Simulation summary

Calculations on B migration by the interstitial mechanism in ZrSi2 (Cmcm) (at rest B takes a site of Si and pushes that atom out) with PBEsol on rescaled r2SCAN geometries (remark: not checked against measurements; an unconverged hop may be higher) yield an energy barrier to diffusion parallel to the (010) plane uncorrected for zero-point vibrations of 1.23 eV and a diffusion barrier in the (010) plane with r2SCAN zero-point correction of 1.22 eV.